{"formula": "ordered Sn0.5Ge0.5O2", "sg": "I-4m2, #119", "xc": "PBEsol", "lowest Γ-point phonon frequency excluding acoustic modes (imaginary reported as negative) [1/cm]": 142.5, "isotropic average of the lattice thermal conductivity tensor at 300 K [W m-1 K-1]": 10.92, "basal-plane (⊥ c) lattice thermal conductivity at T = 300 K [W m-1 K-1]": 11.49, "c-axis lattice thermal conductivity at 300 K [W m-1 K-1]": 9.795, "average κ_L at 300 K (isotopically pure) [W m-1 K-1]": 11.07}
{"formula": "AlAuHf", "sg": "F-43m, #216", "xc": "r²SCAN", "lowest Γ-point phonon frequency excluding acoustic modes (imaginary reported as negative) [1/cm]": 163.3, "isotropic average of the lattice thermal conductivity tensor at 300 K [W m-1 K-1]": 30.27, "average κ_L at 300 K (isotopically pure) [W m-1 K-1]": 30.52}
{"formula": "PbC2Si5", "sg": "Cm, #8", "xc": "r²SCAN", "lowest Γ-point phonon frequency excluding acoustic modes (imaginary reported as negative) [1/cm]": 57.36}
{"formula": "delafossite CuLaO2", "sg": "R-3m, #166", "case": "-1.2% biaxial strain in the (0001) plane", "xc": "PBEsol+U", "lowest Γ-point phonon frequency excluding acoustic modes (imaginary reported as negative) [1/cm]": 116.8}
{"formula": "Ga7AlAs7Bi", "sg": "R3m", "xc": "PET-MAD-S 1.6+D3(BJ) (machine-learned potential)", "remark": "metallic, and in good metals electrons carry most of the heat; the lattice part leaves out scattering by electrons, so may be too high", "lowest Γ-point phonon frequency excluding acoustic modes (imaginary reported as negative) [1/cm]": 27.03, "isotropic average of the lattice thermal conductivity tensor at 300 K [W m-1 K-1]": 13.34, "basal-plane (⊥ c) lattice thermal conductivity at T = 300 K [W m-1 K-1]": 16.85, "c-axis lattice thermal conductivity at 300 K [W m-1 K-1]": 6.305, "average κ_L at 300 K (isotopically pure) [W m-1 K-1]": 13.55}
{"formula": "Au2Tl2I3Br5", "sg": "P1", "xc": "rVV10", "lowest Γ-point phonon frequency excluding acoustic modes (imaginary reported as negative) [1/cm]": 22.92}
{"formula": "Re2WO8", "sg": "P-3m1, #164", "xc": "rVV10", "lowest Γ-point phonon frequency excluding acoustic modes (imaginary reported as negative) [1/cm]": 59.00}
{"formula": "BaCsN3O6", "sg": "R3, #146", "xc": "r²SCAN", "lowest Γ-point phonon frequency excluding acoustic modes (imaginary reported as negative) [1/cm]": 39.69, "relative permittivity ε_r (electronic contribution, averaged over directions)": 2.349, "zero-frequency electronic refractive index (directional average)": 1.532, "Δn (n_e − n_o)": 0.034}
{"formula": "Zr4N", "sg": "Cmmm, #65", "xc": "HSE06", "lowest Γ-point phonon frequency excluding acoustic modes (imaginary reported as negative) [1/cm]": 54.57}
{"formula": "PtAu3", "sg": "C2/m", "case": "-2.4% biaxial strain in the (001) plane", "xc": "EAM (force field)", "lowest Γ-point phonon frequency excluding acoustic modes (imaginary reported as negative) [1/cm]": 55.29}
{"formula": "NbBTe", "sg": "R-3m, #166", "xc": "r2SCAN+D3(BJ)", "lowest Γ-point phonon frequency excluding acoustic modes (imaginary reported as negative) [1/cm]": 80.03}
{"formula": "Ca2Ba2As2O", "sg": "I4/mmm, #139", "xc": "PBEsol", "lowest Γ-point phonon frequency excluding acoustic modes (imaginary reported as negative) [1/cm]": 67.36, "isotropic average of the lattice thermal conductivity tensor at 300 K [W m-1 K-1]": 3.136, "basal-plane (⊥ c) lattice thermal conductivity at T = 300 K [W m-1 K-1]": 3.871, "average κ_L at 300 K (isotopically pure) [W m-1 K-1]": 3.157}
{"formula": "AuPtNb2", "sg": "Cmmm, #65", "xc": "PBEsol", "lowest Γ-point phonon frequency excluding acoustic modes (imaginary reported as negative) [1/cm]": 89.63, "dimensionless electron–phonon coupling λ_el-ph": 0.400, "conduction-electron mean free path at 300 K [nm]": 8.191}
{"formula": "HfZrGeS6", "sg": "P3m1, #156", "xc": "r2SCAN+rVV10", "lowest Γ-point phonon frequency excluding acoustic modes (imaginary reported as negative) [1/cm]": 22.56}
{"formula": "Ga2In2PSb3", "sg": "Cm, #8", "xc": "PBEsol", "lowest Γ-point phonon frequency excluding acoustic modes (imaginary reported as negative) [1/cm]": 36.30}
{"formula": "GaPd2Mg2", "sg": "Immm, #71", "xc": "HISS", "lowest Γ-point phonon frequency excluding acoustic modes (imaginary reported as negative) [1/cm]": 71.64}
{"formula": "TiNBr", "sg": "R-3m, #166", "xc": "optB88-vdW", "lowest Γ-point phonon frequency excluding acoustic modes (imaginary reported as negative) [1/cm]": 81.30}
{"formula": "CuPdLa2Ge2", "sg": "P-6m2, #187", "case": "at 3 GPa", "xc": "MACE-MPA-0 (machine-learned potential)", "lowest Γ-point phonon frequency excluding acoustic modes (imaginary reported as negative) [1/cm]": 26.16}
{"formula": "Ge3SnS3Se", "sg": "R3m", "xc": "PET-OMAD-S (machine-learned potential)", "lowest Γ-point phonon frequency excluding acoustic modes (imaginary reported as negative) [1/cm]": 50.44}
{"formula": "NbTa2C2Si", "sg": "I4mm, #107", "xc": "PBEsol", "lowest Γ-point phonon frequency excluding acoustic modes (imaginary reported as negative) [1/cm]": 90.51}
{"formula": "Pb2PtCaO6", "sg": "Cmmm, #65", "case": "+4.5% uniaxial strain along [100]", "xc": "MACE-MPA-0 (machine-learned potential)", "lowest Γ-point phonon frequency excluding acoustic modes (imaginary reported as negative) [1/cm]": 49.68}
{"formula": "GaPt2Zr2Sb", "sg": "I-42d, #122", "case": "at 2 GPa", "xc": "HSE06", "lowest Γ-point phonon frequency excluding acoustic modes (imaginary reported as negative) [1/cm]": 104.5}
{"formula": "Zn3Cd2S2Te3", "sg": "R3m, #160", "case": "+2.4% biaxial strain in the (0001) plane, other dimensions held", "xc": "HSE06", "lowest Γ-point phonon frequency excluding acoustic modes (imaginary reported as negative) [1/cm]": 27.71}
{"formula": "Ti2SiC", "sg": "P4/mmm, #123", "case": "-0.5% uniaxial strain along [100]", "xc": "r²SCAN", "remark": "doubtful", "lowest Γ-point phonon frequency excluding acoustic modes (imaginary reported as negative) [1/cm]": -74.65}